Calculated properties

MoF4 adsorbed on Mo(110) with an B precoverage of 23.2 nm⁻², 1.12 nm² of surface per periodic cell by rev-vdW-DF2 (remark: an adsorbed state may be short-lived; a ligand has nearly left the adsorbed molecule) -> shortest bond from adsorbate Mo to surface B 2.37 Å, shortest bond from adsorbate Mo to surface Mo 3.23 Å, shortest bond from adsorbate F to surface B 1.40 Å, longest Mo-F bond length within the adsorbate 2.52 Å